DFT results

| Compound | System | Theory | Remark | Kinematic minimum of the He ion energy for producing the threshold recoil [eV] | Kinematic minimum of the Ne ion energy for producing the threshold recoil [eV] | Kinematic minimum of the Ar ion energy for producing the threshold recoil [eV] | Kinematic minimum of the Kr ion energy for producing the threshold recoil [eV] | Kinematic minimum of the Xe ion energy for producing the threshold recoil [eV] | Threshold electron energy for knock-on ejection [keV] |
|---|---|---|---|---|---|---|---|---|---|
| initially bare amorphous InGaZnO4 surface modified by 1.7 added HBr per nm² | recoil ejection of Br from the surface, bromine at a depth of 0.52 Å from the slab's highest atom, attached through 1 Br–Ga bond, recoiling perpendicularly outward, 0 K, 1.16 nm² cell | r2SCAN molecular dynamics | not checked against measurements; a learned potential made the glass; from the kinematics of one elastic head-on hit from behind, so not a sputtering threshold | 26.8 | 7.55 | 5.47 | 4.87 | 5.17 | 154 |
| bare β-Si3N4(10-10) | recoil ejection of Si from the surface, T = 0 K, cell area A = 1.32 nm², outward recoil ⊥ surface, Si bound to 3 substrate N atoms, height −0.08 Å relative to the topmost atom | r2SCAN molecular dynamics | not checked against measurements; from the kinematics of one elastic head-on hit from behind, so not a sputtering threshold | 32.1 | 14.4 | 14.5 | 18.6 | 24.2 | 156 |
| initially bare Mo(110), then modified (added F: 3.6 per nm²) | recoil ejection of F from the surface, kick along the outward normal to the F atom, which has 3 F-Mo bonds to the surface and is outermost, 0.84 nm² cell at 0 K | r2SCAN molecular dynamics | this method missed its lab check on differences between elements' cohesive energies; the fragment may still share charge with the slab where its flight was stopped; from the kinematics of one elastic head-on hit from behind, so not a sputtering threshold | 9.65 | 5.55 | 6.35 | 9.20 | 12.6 | 46.0 |
| Ge(100)-(2×1), with one H on each dimer atom | recoil ejection of H from the surface, kick 50° from the outward normal at a random open azimuth to the H atom, which has 1 H-Ge bond to the surface and is outermost, 1.28 nm² cell at 0 K | r2SCAN molecular dynamics | this method missed its lab check on differences between elements' cohesive energies; a weaker kick sends it skimming sideways, and might free it in the end; from the kinematics of one elastic head-on hit from behind, so not a sputtering threshold | 5.78 | 20.5 | 38.7 | 79.1 | 123 | 1.71 |